Simulation summary

Calculations on Hg2S3Zn (No. 9) with Stillinger-Weber (force field) (remark: without LO-TO splitting) yield a highest phonon wavenumber at q = 0 (without LO–TO splitting) of 434 1/cm.